{"compound": "MgCaBaSbP", "space_group": "Cmc21", "method": "r²SCAN+rVV10 and r²SCAN", "maximum longitudinal piezoelectric stress coefficient [C/m²]": 0.61, "maximum longitudinal piezoelectric strain coefficient [pC/N]": 15.9, "maximum shear piezoelectric charge constant [pC/N]": 34.5, "abs(d_h) [pC/N]": 4.4, "piezoelectric voltage constant g_33 maximized over crystal orientation [mV m/N]": 103, "maximum k_t² [%]": 4.2}
{"compound": "ferroelectric barium aluminate", "method": "r2SCAN meta-GGA", "remark": "signs depend on the cell's orientation", "r41 Pockels coefficient [pm/V]": -0.75, "r51 Pockels coefficient [pm/V]": 0.36, "r13 Pockels coefficient [pm/V]": 0.04, "r33 Pockels coefficient [pm/V]": 0.00}
{"compound": "CuNaPO4", "space_group": "P212121", "method": "r²SCAN and HSE06", "single-crystal elastic constant C44 [GPa]": 36.1, "single-crystal elastic constant C55 [GPa]": 41.5, "single-crystal elastic constant C66 [GPa]": 40.3}
{"compound": "La2CrO2Se2", "space_group": "P-1", "method": "r²SCAN and HSE06", "high-frequency relative permittivity": 6.26, "ionic dielectric constant ε_ion": 14.2, "RI": 2.50, "birefringence δ": 0.227, "sub-bandgap reflectance": 0.184, "electronic polarizability [Å³ per formula unit]": 21.5}